Computed values

(2×1) phase of H-capped Si(001), reaction SnCl2(g) + H* → SnHCl2* (insertion in a surface bond) at a surface Ge atom next to Ge, 2.36 nm² supercell; HSE06-D3(BJ)//r2SCAN+rVV10 (remark: not checked against measurements); activation energy from the adsorbed state: 1.43 eV; ΔE‡ relative to separated reactants: 0.61 eV; activation barrier for the reverse reaction: 1.45 eV; overall Ea (max. rise from any state to a later state): 1.43 eV
otherwise hydrogen-terminated Ge(001) 2x1 surface, reaction Si3H8(g) → SiH(SiH3)2* + H* (dissociative adsorption) at the two atoms of one dimer (bare Ge and bare Ge), 2.56 nm² surface cell; HSE06-D3(BJ)//r2SCAN+rVV10 with a ωB97M-V cluster correction (remark: r2SCAN+rVV10 missed its lab check on barriers); activation energy from the adsorbed state: 0.80 eV; apparent activation energy (TS relative to the separated reactants): 0.03 eV; activation energy of the reverse reaction: 2.20 eV; effective energy barrier (largest climb from any state to any later state on the path): 0.80 eV
Si(111) surface with each topmost Si atom bonded to one H atom, etch step (*Si)Si(OH)3 + HCl(g) → *SiH + SiCl(OH)3(g) (HCl breaking the last Si-Si back bond), 1.15 nm² surface cell; HSE06-D3(BJ)//r2SCAN+rVV10 (remark: r2SCAN+rVV10 missed its lab check on barriers); activation energy from the adsorbed state: 1.38 eV; E(TS) − E(separated reactants): 0.99 eV; reverse activation barrier with respect to the adsorbed final state: 1.93 eV
chlorinated (110) face of rutile-phase TiO₂ carrying 2.6 terminally bound and 2.6 bridge-bonded chlorine atoms per nm², etch step *TiCl2 + HCl(g) → *TiCl2-Cl + H (on 1 O) (HCl splitting its H-Cl bond), Ti–O = 1.83/1.84/1.96/2.01 Å and Ti–Cl = 2.47/2.50 Å for one Ti of the site before the step, 1.15 nm² supercell; HSE06-D3(BJ)//r2SCAN+rVV10 (remark: not checked against measurements; a higher saddle may lie on the way; includes the strain of a crowded layer; sensitive to the slab's thickness; the saddle covers only a later part of the step); activation energy from the adsorbed state: 1.36 eV; energy of the transition state relative to the isolated reactants: 0.67 eV; overall activation barrier (maximum energy increase from any state to a subsequent one): 1.36 eV